DFT results

At the scalar-relativistic ωB97M-V level, an isolated pair of neutral Ti atoms (lowest electronic state found, classical scattering by the repulsive part of the potential, by centre-of-mass energy) (remark: not checked against measurements) shows a momentum-transfer cross section (at 100 eV) of 3.06 Å², a momentum-transfer cross section (at 300 eV) of 1.83 Å², a momentum-transfer cross section (at 1000 eV) of 0.971 Å² and a momentum-transfer cross section (at 3000 eV) of 0.460 Å². At the scalar-relativistic Hartree-Fock level, an isolated neutral Cl–V atom pair (energy: CM frame, scattering: classical, potential: repulsive part, state: lowest found) (remark: not checked against measurements) shows a momentum-transfer cross section (at 100 eV) of 3.32 Å², a momentum-transfer cross section (at 300 eV) of 1.92 Å², a momentum-transfer cross section (at 1000 eV) of 0.924 Å² and a momentum-transfer cross section (at 3000 eV) of 0.415 Å². At the scalar-relativistic CCSD(T) level, an isolated neutral B–F atom pair (energy: CM frame, scattering: classical, potential: repulsive part, state: lowest found) (remark: not checked against measurements) shows a momentum-transfer cross section (at 100 eV) of 1.15 Å², a momentum-transfer cross section (at 300 eV) of 0.621 Å², a momentum-transfer cross section (at 1000 eV) of 0.219 Å² and a momentum-transfer cross section (at 3000 eV) of 0.0709 Å². At the scalar-relativistic MP2 level, an isolated neutral V–Zr atom pair (energy: CM frame, scattering: classical, potential: repulsive part, state: lowest found) (remark: not checked against measurements; less sure, as one determinant describes the pair poorly; far from CCSD(T), as second order isn't enough) shows a momentum-transfer cross section (at 100 eV) of 3.67 Å², a momentum-transfer cross section (at 300 eV) of 2.38 Å², a momentum-transfer cross section (at 1000 eV) of 1.32 Å² and a momentum-transfer cross section (at 3000 eV) of 0.660 Å². At the scalar-relativistic LDA level, an isolated neutral P–Cd atom pair (energy: CM frame, scattering: classical, potential: repulsive part, state: lowest found) (remark: not checked against measurements) shows a momentum-transfer cross section (at 100 eV) of 3.77 Å², a momentum-transfer cross section (at 300 eV) of 2.34 Å², a momentum-transfer cross section (at 1000 eV) of 1.22 Å² and a momentum-transfer cross section (at 3000 eV) of 0.589 Å². At the scalar-relativistic r2SCAN level, an isolated neutral N–Ru atom pair (energy: CM frame, scattering: classical, potential: repulsive part, state: lowest found) (remark: not checked against measurements) shows a momentum-transfer cross section (at 100 eV) of 2.35 Å², a momentum-transfer cross section (at 300 eV) of 1.49 Å², a momentum-transfer cross section (at 1000 eV) of 0.752 Å² and a momentum-transfer cross section (at 3000 eV) of 0.336 Å². According to scalar-relativistic PBE0, an isolated neutral O–Re atom pair (energy: CM frame, scattering: classical, potential: repulsive part, state: lowest found) (remark: not checked against measurements) has a momentum-transfer cross section (at 100 eV) of 2.71 Å², a momentum-transfer cross section (at 300 eV) of 1.73 Å², a momentum-transfer cross section (at 1000 eV) of 0.923 Å² and a momentum-transfer cross section (at 3000 eV) of 0.450 Å². According to scalar-relativistic ωB97M-V, an isolated neutral Al–Ir atom pair (energy: CM frame, scattering: classical, potential: repulsive part, state: lowest found) (remark: not checked against measurements) has a momentum-transfer cross section (at 100 eV) of 3.84 Å², a momentum-transfer cross section (at 300 eV) of 2.38 Å², a momentum-transfer cross section (at 1000 eV) of 1.24 Å² and a momentum-transfer cross section (at 3000 eV) of 0.629 Å². According to scalar-relativistic MP2, an isolated neutral K–Sb atom pair (energy: CM frame, scattering: classical, potential: repulsive part, state: lowest found) (remark: not checked against measurements) has a momentum-transfer cross section (at 100 eV) of 4.79 Å², a momentum-transfer cross section (at 300 eV) of 2.82 Å², a momentum-transfer cross section (at 1000 eV) of 1.43 Å² and a momentum-transfer cross section (at 3000 eV) of 0.701 Å². At the scalar-relativistic PBE0 level, an isolated neutral I–W atom pair (energy: CM frame, scattering: classical, potential: repulsive part, state: lowest found) (remark: not checked against measurements) shows a momentum-transfer cross section (at 100 eV) of 5.87 Å², a momentum-transfer cross section (at 300 eV) of 3.77 Å², a momentum-transfer cross section (at 1000 eV) of 2.14 Å² and a momentum-transfer cross section (at 3000 eV) of 1.20 Å². At the scalar-relativistic r2SCAN level, an isolated neutral S–Cr atom pair (energy: CM frame, scattering: classical, potential: repulsive part, state: lowest found) (remark: not checked against measurements) shows a momentum-transfer cross section (at 100 eV) of 3.07 Å², a momentum-transfer cross section (at 300 eV) of 1.84 Å², a momentum-transfer cross section (at 1000 eV) of 0.895 Å² and a momentum-transfer cross section (at 3000 eV) of 0.405 Å². At the scalar-relativistic Hartree-Fock level, an isolated neutral S–Os atom pair (energy: CM frame, scattering: classical, potential: repulsive part, state: lowest found) (remark: not checked against measurements) shows a momentum-transfer cross section (at 100 eV) of 4.05 Å², a momentum-transfer cross section (at 300 eV) of 2.55 Å², a momentum-transfer cross section (at 1000 eV) of 1.36 Å² and a momentum-transfer cross section (at 3000 eV) of 0.697 Å². At the scalar-relativistic PBE0 level, an isolated pair of neutral Li and Rh atoms (lowest electronic state found, classical scattering by the repulsive part of the potential, by centre-of-mass energy) (remark: not checked against measurements) shows a momentum-transfer cross section (at 100 eV) of 1.86 Å², a momentum-transfer cross section (at 300 eV) of 1.00 Å², a momentum-transfer cross section (at 1000 eV) of 0.445 Å² and a momentum-transfer cross section (at 3000 eV) of 0.175 Å². According to scalar-relativistic PBE0, an isolated neutral Mg–Bi atom pair (energy: CM frame, scattering: classical, potential: repulsive part, state: lowest found) (remark: not checked against measurements) has a momentum-transfer cross section (at 100 eV) of 4.17 Å², a momentum-transfer cross section (at 300 eV) of 2.53 Å², a momentum-transfer cross section (at 1000 eV) of 1.30 Å² and a momentum-transfer cross section (at 3000 eV) of 0.644 Å². According to scalar-relativistic ωB97M-V, an isolated pair of neutral V and Cs atoms (lowest electronic state found, classical scattering by the repulsive part of the potential, by centre-of-mass energy) (remark: not checked against measurements) has a momentum-transfer cross section (at 100 eV) of 4.78 Å², a momentum-transfer cross section (at 300 eV) of 2.91 Å², a momentum-transfer cross section (at 1000 eV) of 1.50 Å² and a momentum-transfer cross section (at 3000 eV) of 0.775 Å². At the scalar-relativistic r2SCAN level, an isolated pair of neutral Cr and Ru atoms (lowest electronic state found, classical scattering by the repulsive part of the potential, by centre-of-mass energy) (remark: not checked against measurements) shows a momentum-transfer cross section (at 100 eV) of 3.58 Å², a momentum-transfer cross section (at 300 eV) of 2.34 Å², a momentum-transfer cross section (at 1000 eV) of 1.35 Å² and a momentum-transfer cross section (at 3000 eV) of 0.708 Å².